Calculated properties

DFT (LDA) run on ZnSnO3 [C2/m], -3% uniaxial strain along [001] finished: lattice parameter a = 12.86 Å, unit-cell parameter b = 3.221 Å, c-axis lattice parameter = 5.805 Å, mass per unit volume = 6.570 g/cm3, mean nearest-neighbour distance = 1.938 Å, min. Zn–1NN distance = 1.893 Å